When Cu2TeBr6 (space group R-3) (+2.4% uniaxial strain along [1-100], other dimensions held) is calculated with HSE06+D3, the lowest optical phonon at the zone centre (negative if imaginary) is 38.58 cm⁻¹.
We ran sX-LDA on wurtzite cadmium telluride (-1% uniaxial strain along [0001]) and found that its lowest optical phonon at the zone centre (negative if imaginary) is 27.86 cm⁻¹.
When Tl2SnHg2Te4 (space group C2/m) is calculated with LDA, the lowest optical phonon at the zone centre (negative if imaginary) is 24.26 cm⁻¹.
We ran Stillinger-Weber (force field) on ordered CdS0.8Se0.2 (space group R3m) (at 4 GPa) and found that its lowest optical phonon at the zone centre (negative if imaginary) is 50.84 cm⁻¹.